Simulation summary

Compound & Symmetry & experimental value & Method & Remark & Formation energy [eV per atom] \\
\hline
AlN & - & formation enthalpy = -318.4 kJ/mol (wurtzite, 300 K) & PET-OMat-S+D3(BJ) (machine-learned potential) & - & -1.56 \\
MgCuNi2C & P4/mmm & - & HSE06 hybrid DFT & doubtful: it includes the strain energy of another functional's geometry & -0.02 \\
CaO$_{3}$Sr$_{2}$ & P$\bar{3}$m1, trigonal & - & SOGGA & - & -2.81 \\
Hg$_{2}$Ge$_{2}$P$_{3}$As & C2, monoclinic & - & r2SCAN+rVV10 & - & 0.00 \\
TiCoIrAl & Pmmm & - & DFT (PBEsol) & - & -0.73 \\
ordered Ba$_{2}$PI$_{0.5}$Br$_{0.5}$ & P2/m, monoclinic & - & r2SCAN meta-GGA & - & -1.83 \\
CrFeMn$_{2}$Zr$_{2}$ & C2/m, monoclinic & - & r2SCAN+rVV10 & doubtful & -0.13 \\
Hg4ZnSe4Te & Imm2 & - & r2SCAN meta-GGA & - & -0.33 \\
AlO$_{3}$Pb & P$\bar{3}$1m, trigonal & - & DFT (PBEsol) & - & -1.90 \\
Cu$_{5}$Mn & Cmmm, orthorhombic & - & AM05 & doubtful: it includes the strain energy of another functional's geometry & 0.11 \\
La2CuAuZn4Ge2 & Amm2 & - & r2SCAN+D3(BJ) & - & -0.57 \\
Be$_{3}$CdS$_{2}$Se$_{2}$ & R3m, rhombohedral & - & r2SCAN meta-GGA & - & -0.90 \\